ZrTa₄C₅ (R-3m, No. 166) by PBE → electronic DOS in a window of about ±0.4 eV centered on the Fermi energy 0.292 states/eV per atom
ordered Zn₀.₁₂₅Cd₀.₈₇₅S₀.₂₅Se₀.₂₅Te₀.₅ (Pm, No. 6) by PBEsol → E_f -0.46 eV atom⁻¹
CrB₄ (Immm, No. 71), (110)-oriented surface, d_slab = 9.7 Å by PBEsol → work function 5.34 eV
CoAg (R-3m, No. 166), (10-10)-oriented surface, d_slab = 6.3 Å by PBE → surface energy γ 0.95 J/m²
BaPtP (P2₁3, No. 198) by RPBE → electronic DOS in a window of about ±0.4 eV centered on the Fermi energy 0.409 states/eV per atom
ordered Ba₀.₅Sr₀.₅Zr₀.₅Ti₀.₅O₃ (I-4, No. 82) by rigid-ion Morse (force field) (remark: doubtful) → Debye temperature derived from elastic moduli 556.7 K
ZrMoSeTe3 (Pm) by r²SCAN+rVV10 (remark: doubtful: it includes the strain energy of another functional's geometry) → E_f -0.66 eV atom⁻¹
CoCu (P-6m2, No. 187), (11-20)-oriented surface, d_slab = 8.6 Å by PW91 → net magnetization 0.79 μ_B/atom
HfZrPtS6, neutral Hf vacancy in a sheet, 36-atom cell by HSE06@PBE → computed largest energy gap near the Fermi level 1.723 eV, computed E_LUMO − E_HOMO 0.493 eV
ordered Hf₀.₂₅Ti₀.₇₅O₂ (P-4m2, No. 115), Va_O[0] center (site 3 of 4), relative to the pure elements, supercell of 48 atoms by SevenNet-0 (machine-learned potential) → formation energy E_f 5.15 eV
Mg₆S₃Te₂Se (P31m, No. 157), (10-10)-oriented surface, d_slab = 19.2 Å by LDA (remark: doubtful: it includes the strain energy of another functional's geometry) → surface energy γ 0.43 J/m²
carobbiite (KF), (110)-oriented surface, d_slab = 20.6 Å by LDA → IP 5.91 eV [observed: KF (Fm-3m): ionisation energy = 10.44 eV (photoelectric threshold)]
ordered ZrTa₀.₅Nb₀.₅N₂ (Pmm2, No. 25) by WC → electronic DOS in a window of about ±0.4 eV centered on the Fermi energy 0.347 states/eV per atom
PbSiGe2 (Pmn21), neutral Pb vacancy, 32-atom cell by r²SCAN+rVV10+SOC → electronic DOS in a window of about ±0.4 eV centered on the Fermi energy 0.240 states/eV per atom
C2As2Te (P-3m1) by r²SCAN+D3(BJ) → average volume per atom 16.3 Å3/atom
beta-Li2SO4 (P21/c), (100) surface, 8.1 Å film by r2SCAN → average nearest-neighbor distance 1.599 angstrom, height difference between the highest and lowest nuclei in the film 6.419 angstrom, shortest interatomic distance 1.465 angstrom